Calculated properties

Within HSE06, a vacancy of In next to a vacancy of P in zinc-blende InP (F-43m) (in its lowest form at each charge) is found to have a transition level (0/2−) above E<sub>v</sub> of 0.94 eV, a dε(0/-2)/dP, referenced to the VBM of -89 meV/GPa and a d[E<sub>C</sub> − ε(0/-2)]/dP of 177 meV/GPa.
Tungsten in an interstitial position (W<sub>i</sub>) in aluminium antimonide (AlSb) was studied in r2SCAN+rVV10 with HSE06 band edges (remark: a lower state may be missing; spin-orbit coupling matters here, and is left out; less sure for a partly filled d or f shell; a charge may not be stable), where its double donor level (2+/+) above E<sub>v</sub> equals 0.21 eV, its double donor level (2+/+) below E<sub>c</sub> equals 1.55 eV, its acceptor level (0/−) above E<sub>v</sub> equals 1.74 eV and its acceptor level (0/−) below E<sub>c</sub> equals 0.01 eV.
Within DD-RSH-CAM, molybdenum in an interstitial position (Mo<sub>i</sub>) in hafnium(IV) silicate (HfSiO<sub>4</sub>) (I4<sub>1</sub>/amd) (remark: a lower state may be missing; less sure for a partly filled d or f shell; an unsure finite-size correction; this method missed its lab check) is found to have a transition level (6+/5+) above E<sub>v</sub> of 1.38 eV and a transition level (6+/5+) below E<sub>c</sub> of 7.48 eV.
Gd on Ge's site in GeSi3 (P-4m2) (an ordered alloy) was studied in HSE06 (remark: may be too deep; this method missed its lab check; 4f levels left out), where its acceptor level (0/−) above E<sub>v</sub> equals 0.43 eV and its acceptor level (0/−) below E<sub>c</sub> equals 0.50 eV.
Tungsten in an interstitial position (W<sub>i</sub>) in indium mononitride (InN) was studied in HSE06 + a hydrogenic model with r2SCAN's band mass (remark: an unsure finite-size correction; a lower state may be missing; spin-orbit coupling matters here, and is left out; a less sure level; less sure for a partly filled d or f shell; this method missed its lab check), where its double donor level (2+/+) above E<sub>v</sub> equals 0.66 eV, its double donor level (2+/+) below E<sub>c</sub> equals 0.02 eV, its donor level (+/0) above E<sub>v</sub> equals 0.68 eV and its donor level (+/0) below E<sub>c</sub> equals 0.00 eV.
A fluorine dopant on a nitrogen site neighboring hydrogen in an interstitial position (F<sub>N</sub>–H<sub>i</sub>) in gallium mononitride (GaN) (most stable geometry for each charge state) was studied in DD-r2SCAN (remark: the pair may not be bound; not checked against measurements), where its transition level (3+/+) above E<sub>v</sub> equals 1.33 eV, its dε(+3/+1)/dP, referenced to the VBM equals -11 meV/GPa and its d[E<sub>C</sub> − ε(+3/+1)]/dP equals 49 meV/GPa.
Within r2SCAN, hydrogen in an interstitial position (H<sub>i</sub>) in fluorite calcium difluoride (most stable geometry for each charge state) (remark: not checked against measurements) is found to have a transition level (+/−) above E<sub>v</sub> of 4.86 eV, a dε(+1/-1)/dP, referenced to the VBM of 5 meV/GPa and a d[E<sub>C</sub> − ε(+1/-1)]/dP of 63 meV/GPa.
A strontium dopant on a gallium site (SrGa) in IGZO (ZnInGaO<sub>4</sub>) (R3m) was studied in DD-RSH-CAM (remark: a lower state may be missing; the host's gap may be too wide; this method missed its lab check), where its acceptor level (0/−) above E<sub>v</sub> equals 2.05 eV and its acceptor level (0/−) below E<sub>c</sub> equals 2.41 eV.
A sulfur dopant on an oxygen site (SO) in monoclinic hafnium(IV) oxide (P2<sub>1</sub>/c) (3-fold Hf-coordinated O site, mean distance 2.08 Å, total magnetic moment 1 μB for q = +5 and 0 μB for q = +4) was studied in HISS (remark: it has rearranged away from the named sites; one charge is never the lowest (negative U); the same atoms are lower as another defect; an unsure charge correction; the host itself traps this carrier about as well; this method missed its lab check), where its transition level (5+/4+) above E<sub>v</sub> equals 0.71 eV and its transition level (5+/4+) below E<sub>c</sub> equals 5.87 eV.
Within G₀W₀@r2SCAN + r2SCAN+rVV10 relaxation energies, nitrogen in an interstitial position (N<sub>i</sub>) in 2H-molybdenum(IV) selenide (remark: a lower state may be missing; not converged with the cell's size; not checked against measurements) is found to have an acceptor level (0/−) above E<sub>v</sub> of 0.68 eV.
Interstitial Rh in 4H-SiC (P63mc) (in its lowest form at each charge) was studied in r2SCAN (remark: the spin is unsure; not checked against measurements), where its donor level (+/0) above E<sub>v</sub> equals 0.78 eV, its dε(+1/0)/dP, referenced to the VBM equals 20 meV/GPa and its d[E<sub>C</sub> − ε(+1/0)]/dP equals -18 meV/GPa.
Within r2SCAN with HSE06 band edges, a silicon dopant on a zirconium site (SiZr) in ferroelectric orthorhombic zirconium(IV) oxide (remark: a charge may not be stable; the host's gap may be too narrow; the carriers probably lie mostly on the host's atoms) is found to have an acceptor level (0/−) above E<sub>v</sub> of 4.79 eV and an acceptor level (0/−) below E<sub>c</sub> of 0.71 eV.